First-principles data

At the rev-vdW-DF2 level, the reaction Mo((CH3)3CNH2)((CH3)3CN)(NH2)* → Mo((CH3)3CN)(NH2)* + (CH3)3CNH2* on Mo/N-terminated β-Mo2N(001) (remark: the saddle is mainly another motion than the bond's breaking) shows a Mo–N distance in the transition state, breaking bond of 3.26 Å, an absolute value of the transition-state imaginary frequency, frozen slab of 57 cm-1, a Bader charge on the adsorbate in the transition state (net) of -0.61 e and a ZPE difference between transition state and initial state of -0.10 eV.
At the rev-vdW-DF2 level, the reaction MoCpN(CO)* → MoCp(CO)* + N* on Mo(110) shows a Mo–N distance in the transition state, breaking bond of 2.88 Å, an absolute value of the transition-state imaginary frequency, frozen slab of 58 cm-1, a Bader charge on the adsorbate in the transition state (net) of -1.92 e and a ZPE difference between transition state and initial state of -0.03 eV.
According to rev-vdW-DF2, the reaction Mo((CH3)3CN)2* → Mo((CH3)3CN)* + (CH3)3CN* on Si-terminated hexagonal MoSi2(10-11) has a Mo–N distance in the transition state, breaking bond of 2.64 Å, an absolute value of the transition-state imaginary frequency, frozen slab of 92 cm-1, a Bader charge on the adsorbate in the transition state (net) of -1.90 e and a ZPE difference between transition state and initial state of -0.02 eV.